{"formula": "(100)-oriented Ge7Ni4Ti4 surface", "sg": "I4/mmm, No. 139", "case": "no spin", "xc": "GGA-PBEsol", "surface formation energy [J/m²]": 1.6}
{"formula": "LaAlH6", "sg": "R-3m", "case": "(11-20) surface", "xc": "r²SCAN", "surface formation energy [J/m²]": 0.5}
{"formula": "LiAlSi", "sg": "F-43m", "case": "(311) surface", "xc": "r²SCAN", "surface formation energy [J/m²]": 1.2}
{"formula": "(100)-oriented TiV5 surface", "sg": "P-1, No. 2", "xc": "GGA-PBEsol", "surface formation energy [J/m²]": 2.8}
{"formula": "(021)-oriented AlCu3 surface", "sg": "Pmmn, No. 59", "xc": "r²SCAN", "surface formation energy [J/m²]": 1.5}
{"formula": "(201)-oriented scandium dioxide surface", "sg": "C2/m, No. 12", "xc": "r²SCAN+rVV10", "surface formation energy [J/m²]": 1.3}
{"formula": "Mg3Ag7Hg2", "sg": "P4/mmm", "case": "(112) surface", "xc": "r²SCAN", "surface formation energy [J/m²]": 0.8}
{"formula": "MnIr2Ga4", "sg": "R-3m", "case": "(01-15) surface", "xc": "r²SCAN", "surface formation energy [J/m²]": 1.2}
{"formula": "(10-14)-oriented gallium sesquisulfide surface", "sg": "R-3c, No. 167", "xc": "r²SCAN", "surface formation energy [J/m²]": 0.2}
{"formula": "Hg2CdTeSe2", "sg": "Cmc21", "case": "(110) surface", "xc": "r²SCAN+rVV10", "surface formation energy [J/m²]": 0.3}
{"formula": "Rb2WS4", "sg": "Pnma", "case": "(111) surface", "xc": "r²SCAN+rVV10", "surface formation energy [J/m²]": 0.3}
{"formula": "(021)-oriented magnesium pyrovanadate surface", "sg": "C2/m, No. 12", "xc": "r²SCAN", "remark": "perhaps lowered by a distortion", "surface formation energy [J/m²]": 0.7}
{"formula": "(103)-oriented CO2Ti3 surface", "sg": "Fddd, No. 70", "xc": "r²SCAN", "surface formation energy [J/m²]": 1.5}
{"formula": "(11-1)-oriented nickel diarsenide surface", "sg": "C2/c, No. 15", "case": "no spin", "xc": "r²SCAN", "surface formation energy [J/m²]": 1.0}
{"formula": "Rb2HgSnTe4", "sg": "I-42m", "case": "(100) surface", "xc": "r²SCAN", "surface formation energy [J/m²]": 0.2}
{"formula": "Ta4GaC3", "sg": "P63/mmc", "case": "(10-12) surface", "xc": "r²SCAN", "surface formation energy [J/m²]": 2.4}